[optB88-vdW//rev-vdW-DF2] ZnCl2/Ru(0001) adsorption system (remark: the same calculation in rev-vdW-DF2 missed its lab check on binding energies; some starts fell apart, so it may be short-lived): adsorption Gibbs free energy ΔG_ads(T, p) at T = 200 °C and p = 10 Pa, harmonic approximation = -0.85 eV, adsorption Gibbs free energy ΔG_ads(T, p) at T = 300 °C and p = 10 Pa, harmonic approximation = -0.63 eV, adsorption Gibbs free energy ΔG_ads(T, p) at T = 400 °C and p = 10 Pa, harmonic approximation = -0.41 eV
[optB88-vdW//rev-vdW-DF2] HCHO on Si-terminated Mo3Si(110) (remark: the same calculation in rev-vdW-DF2 missed its lab check on binding energies): adsorption Gibbs free energy ΔG_ads(T, p) at T = 200 °C and p = 10 Pa, harmonic approximation = -0.01 eV, adsorption Gibbs free energy ΔG_ads(T, p) at T = 300 °C and p = 10 Pa, harmonic approximation = 0.24 eV, adsorption Gibbs free energy ΔG_ads(T, p) at T = 400 °C and p = 10 Pa, harmonic approximation = 0.50 eV
[r2SCAN+rVV10//rev-vdW-DF2] MoCl3 adsorbed on tetragonal MoSi2(110) with mixed Mo/Si termination (remark: the same calculation in rev-vdW-DF2 missed its lab check on binding energies): adsorption Gibbs free energy ΔG_ads(T, p) at T = 200 °C and p = 10 Pa, harmonic approximation = -3.37 eV, adsorption Gibbs free energy ΔG_ads(T, p) at T = 300 °C and p = 10 Pa, harmonic approximation = -3.09 eV, adsorption Gibbs free energy ΔG_ads(T, p) at T = 400 °C and p = 10 Pa, harmonic approximation = -2.81 eV
[r2SCAN+rVV10//rev-vdW-DF2] BF3 adsorbed on W(110) (remark: the same calculation in rev-vdW-DF2 missed its lab check on binding energies): adsorption Gibbs free energy ΔG_ads(T, p) at T = 200 °C and p = 10 Pa, harmonic approximation = 0.25 eV, adsorption Gibbs free energy ΔG_ads(T, p) at T = 300 °C and p = 10 Pa, harmonic approximation = 0.50 eV, adsorption Gibbs free energy ΔG_ads(T, p) at T = 400 °C and p = 10 Pa, harmonic approximation = 0.73 eV
[optB88-vdW//rev-vdW-DF2] SiH3CH3 on the Si-terminated C49-TiSi2(021) surface (a < c < b) (remark: the same calculation in rev-vdW-DF2 missed its lab check on binding energies): adsorption Gibbs free energy ΔG_ads(T, p) at T = 200 °C and p = 10 Pa, harmonic approximation = 0.77 eV, adsorption Gibbs free energy ΔG_ads(T, p) at T = 300 °C and p = 10 Pa, harmonic approximation = 0.99 eV, adsorption Gibbs free energy ΔG_ads(T, p) at T = 400 °C and p = 10 Pa, harmonic approximation = 1.21 eV
[r2SCAN+rVV10//rev-vdW-DF2] BH2OC(CH3)(CHC(CH3)(O)) adsorbed on Ir(211) (remark: the same calculation in rev-vdW-DF2 missed its lab check on binding energies; a bond is so stretched that an adsorbate may be little more than its pieces; some starts fell apart, so it may be short-lived): adsorption Gibbs free energy ΔG_ads(T, p) at T = 200 °C and p = 10 Pa, harmonic approximation = -1.92 eV, adsorption Gibbs free energy ΔG_ads(T, p) at T = 300 °C and p = 10 Pa, harmonic approximation = -1.63 eV, adsorption Gibbs free energy ΔG_ads(T, p) at T = 400 °C and p = 10 Pa, harmonic approximation = -1.34 eV
[rev-vdW-DF2] CH3CH2CH3 on Si-terminated CoSi2(111) (remark: this method missed its lab check on binding energies): adsorption Gibbs free energy ΔG_ads(T, p) at T = 200 °C and p = 10 Pa, harmonic approximation = 0.79 eV, adsorption Gibbs free energy ΔG_ads(T, p) at T = 300 °C and p = 10 Pa, harmonic approximation = 1.00 eV, adsorption Gibbs free energy ΔG_ads(T, p) at T = 400 °C and p = 10 Pa, harmonic approximation = 1.21 eV
[rev-vdW-DF2] CH3CH2NHCH3 adsorbed on Ni/Si-terminated NiSi(111) (remark: this method missed its lab check on binding energies): adsorption Gibbs free energy ΔG_ads(T, p) at T = 200 °C and p = 10 Pa, harmonic approximation = -0.23 eV, adsorption Gibbs free energy ΔG_ads(T, p) at T = 300 °C and p = 10 Pa, harmonic approximation = 0.03 eV, adsorption Gibbs free energy ΔG_ads(T, p) at T = 400 °C and p = 10 Pa, harmonic approximation = 0.29 eV
[r2SCAN+rVV10//rev-vdW-DF2] HF/Mo(321) adsorption system (remark: the same calculation in rev-vdW-DF2 missed its lab check on binding energies): adsorption Gibbs free energy ΔG_ads(T, p) at T = 200 °C and p = 10 Pa, harmonic approximation = 0.32 eV, adsorption Gibbs free energy ΔG_ads(T, p) at T = 300 °C and p = 10 Pa, harmonic approximation = 0.52 eV, adsorption Gibbs free energy ΔG_ads(T, p) at T = 400 °C and p = 10 Pa, harmonic approximation = 0.72 eV
[r2SCAN+rVV10//rev-vdW-DF2] CH3C(CH2)CH3 adspecies on the Si termination of tetragonal WSi2(112) (remark: the same calculation in rev-vdW-DF2 missed its lab check on binding energies): adsorption Gibbs free energy ΔG_ads(T, p) at T = 200 °C and p = 10 Pa, harmonic approximation = -0.05 eV, adsorption Gibbs free energy ΔG_ads(T, p) at T = 300 °C and p = 10 Pa, harmonic approximation = 0.22 eV, adsorption Gibbs free energy ΔG_ads(T, p) at T = 400 °C and p = 10 Pa, harmonic approximation = 0.50 eV
[r2SCAN+rVV10//rev-vdW-DF2] cyclo[C(CH2CH3)CH2CH2CH2CH] adsorbed on Al/Ni-terminated NiAl(110) (remark: the same calculation in rev-vdW-DF2 missed its lab check on binding energies): adsorption Gibbs free energy ΔG_ads(T, p) at T = 200 °C and p = 10 Pa, harmonic approximation = 0.50 eV, adsorption Gibbs free energy ΔG_ads(T, p) at T = 300 °C and p = 10 Pa, harmonic approximation = 0.76 eV, adsorption Gibbs free energy ΔG_ads(T, p) at T = 400 °C and p = 10 Pa, harmonic approximation = 1.01 eV
[rev-vdW-DF2] CH3CH(CH3)OH on N/Ti-terminated TiN(100) (remark: this method missed its lab check on binding energies): adsorption Gibbs free energy ΔG_ads(T, p) at T = 200 °C and p = 10 Pa, harmonic approximation = 0.44 eV, adsorption Gibbs free energy ΔG_ads(T, p) at T = 300 °C and p = 10 Pa, harmonic approximation = 0.69 eV, adsorption Gibbs free energy ΔG_ads(T, p) at T = 400 °C and p = 10 Pa, harmonic approximation = 0.94 eV
[RPBE//rev-vdW-DF2] Al(N(CH3)2)Cl2 adsorbed on Al-terminated RuAl(100) (remark: the same calculation in rev-vdW-DF2 missed its lab check on binding energies): adsorption Gibbs free energy ΔG_ads(T, p) at T = 200 °C and p = 10 Pa, harmonic approximation = -0.20 eV, adsorption Gibbs free energy ΔG_ads(T, p) at T = 300 °C and p = 10 Pa, harmonic approximation = 0.10 eV, adsorption Gibbs free energy ΔG_ads(T, p) at T = 400 °C and p = 10 Pa, harmonic approximation = 0.39 eV
[r2SCAN+rVV10//rev-vdW-DF2] Co(Me-amd)2 adsorbed on Co(0001), Me-amd: N,N'-dimethylacetamidinate (remark: the same calculation in rev-vdW-DF2 missed its lab check on binding energies; its magnetic state may differ from rev-vdW-DF2's; may be bound too weakly, as this method favours another spin): adsorption Gibbs free energy ΔG_ads(T, p) at T = 200 °C and p = 10 Pa, harmonic approximation = -1.51 eV, adsorption Gibbs free energy ΔG_ads(T, p) at T = 300 °C and p = 10 Pa, harmonic approximation = -1.08 eV, adsorption Gibbs free energy ΔG_ads(T, p) at T = 400 °C and p = 10 Pa, harmonic approximation = -0.66 eV
[r2SCAN+rVV10//rev-vdW-DF2] Al(CH3)2Cp adsorbed on Al/Rh-terminated RhAl(110) (remark: the same calculation in rev-vdW-DF2 missed its lab check on binding energies): adsorption Gibbs free energy ΔG_ads(T, p) at T = 200 °C and p = 10 Pa, harmonic approximation = -1.23 eV, adsorption Gibbs free energy ΔG_ads(T, p) at T = 300 °C and p = 10 Pa, harmonic approximation = -0.90 eV, adsorption Gibbs free energy ΔG_ads(T, p) at T = 400 °C and p = 10 Pa, harmonic approximation = -0.57 eV
[rev-vdW-DF2] AlCpI2 adsorbed on Al-terminated Al3Ti(110) (remark: this method missed its lab check on binding energies; some starts fell apart, so it may be short-lived): adsorption Gibbs free energy ΔG_ads(T, p) at T = 200 °C and p = 10 Pa, harmonic approximation = -1.04 eV, adsorption Gibbs free energy ΔG_ads(T, p) at T = 300 °C and p = 10 Pa, harmonic approximation = -0.76 eV, adsorption Gibbs free energy ΔG_ads(T, p) at T = 400 °C and p = 10 Pa, harmonic approximation = -0.48 eV
[optB88-vdW//rev-vdW-DF2] Al(N(CH3)2)2F adsorbed on Al-terminated γ-TiAl(110) (remark: the same calculation in rev-vdW-DF2 missed its lab check on binding energies): adsorption Gibbs free energy ΔG_ads(T, p) at T = 200 °C and p = 10 Pa, harmonic approximation = -1.37 eV, adsorption Gibbs free energy ΔG_ads(T, p) at T = 300 °C and p = 10 Pa, harmonic approximation = -1.05 eV, adsorption Gibbs free energy ΔG_ads(T, p) at T = 400 °C and p = 10 Pa, harmonic approximation = -0.73 eV
[rev-vdW-DF2] SiI3N(C(CH3)(NCH3))(CH3) on the Ni-terminated δ-Ni2Si(100) surface (b < a < c) (remark: this method missed its lab check on binding energies; a lower, chelated state may have been missed; some starts fell apart, so it may be short-lived): adsorption Gibbs free energy ΔG_ads(T, p) at T = 200 °C and p = 10 Pa, harmonic approximation = -0.36 eV, adsorption Gibbs free energy ΔG_ads(T, p) at T = 300 °C and p = 10 Pa, harmonic approximation = -0.03 eV, adsorption Gibbs free energy ΔG_ads(T, p) at T = 400 °C and p = 10 Pa, harmonic approximation = 0.30 eV
[optB88-vdW//rev-vdW-DF2] Ir(C2H4)2Cp adsorbed on Si-terminated IrSi(011) (axes b < a < c) (remark: the same calculation in rev-vdW-DF2 missed its lab check on binding energies; an adsorbed state has a lower form, perhaps behind a barrier): adsorption Gibbs free energy ΔG_ads(T, p) at T = 200 °C and p = 10 Pa, harmonic approximation = 0.27 eV, adsorption Gibbs free energy ΔG_ads(T, p) at T = 300 °C and p = 10 Pa, harmonic approximation = 0.56 eV, adsorption Gibbs free energy ΔG_ads(T, p) at T = 400 °C and p = 10 Pa, harmonic approximation = 0.84 eV
[rev-vdW-DF2] RhCl3 adsorbed on Si-terminated MnP-type RhSi(011) (axes b < a < c) (remark: this method missed its lab check on binding energies; some starts fell apart, so it may be short-lived): adsorption Gibbs free energy ΔG_ads(T, p) at T = 200 °C and p = 10 Pa, harmonic approximation = -3.35 eV, adsorption Gibbs free energy ΔG_ads(T, p) at T = 300 °C and p = 10 Pa, harmonic approximation = -3.07 eV, adsorption Gibbs free energy ΔG_ads(T, p) at T = 400 °C and p = 10 Pa, harmonic approximation = -2.79 eV
[RPBE//rev-vdW-DF2] AlH2F on Al/Co-terminated CoAl(110) (remark: the same calculation in rev-vdW-DF2 missed its lab check on binding energies): adsorption Gibbs free energy ΔG_ads(T, p) at T = 200 °C and p = 10 Pa, harmonic approximation = -1.75 eV, adsorption Gibbs free energy ΔG_ads(T, p) at T = 300 °C and p = 10 Pa, harmonic approximation = -1.52 eV, adsorption Gibbs free energy ΔG_ads(T, p) at T = 400 °C and p = 10 Pa, harmonic approximation = -1.28 eV
[optB88-vdW//rev-vdW-DF2] N2* on Si-terminated PtSi(011) (setting with b < a < c) (remark: the same calculation in rev-vdW-DF2 missed its lab check on binding energies): adsorption Gibbs free energy ΔG_ads(T, p) at T = 200 °C and p = 10 Pa, harmonic approximation = 0.72 eV, adsorption Gibbs free energy ΔG_ads(T, p) at T = 300 °C and p = 10 Pa, harmonic approximation = 0.89 eV, adsorption Gibbs free energy ΔG_ads(T, p) at T = 400 °C and p = 10 Pa, harmonic approximation = 1.06 eV
[rev-vdW-DF2] CH3C(O)CHCCH2 on Si-terminated NiSi2(111) (remark: this method missed its lab check on binding energies): adsorption Gibbs free energy ΔG_ads(T, p) at T = 200 °C and p = 10 Pa, harmonic approximation = -1.22 eV, adsorption Gibbs free energy ΔG_ads(T, p) at T = 300 °C and p = 10 Pa, harmonic approximation = -0.89 eV, adsorption Gibbs free energy ΔG_ads(T, p) at T = 400 °C and p = 10 Pa, harmonic approximation = -0.57 eV
[RPBE//rev-vdW-DF2] NO adsorbed on Al/Sc-terminated Al3Sc(111) (remark: the same calculation in rev-vdW-DF2 missed its lab check on binding energies): adsorption Gibbs free energy ΔG_ads(T, p) at T = 200 °C and p = 10 Pa, harmonic approximation = -1.17 eV, adsorption Gibbs free energy ΔG_ads(T, p) at T = 300 °C and p = 10 Pa, harmonic approximation = -0.91 eV, adsorption Gibbs free energy ΔG_ads(T, p) at T = 400 °C and p = 10 Pa, harmonic approximation = -0.66 eV